Calculated properties

a mean-field microkinetic model on RPBE//rev-vdW-DF2 (worse than guessing on published processes) predicts that AB-type thermal ALD of Rh on Rh(211) (A = Rh(EtCp)(chd), B = HCOOH) (doses: 10 Pa for 2 s then 100 Pa for 10 s, with 5 s purges, chd: 1,3-cyclohexadiene) (remark: this model missed its lab check; every site acts as a step edge in the model; the precursor already loosens a ligand as it lands; the model has no sink for the precursor's carbon, so any that stays limits growth; no growth of Rh, with solid C favoured; that may be false, as this functional puts deposition too far uphill; not yet steady; a gap in growth may be false, as a full layer can jam in the model) has a net Rh growth per cycle (100 °C) of 0.00 atoms/nm².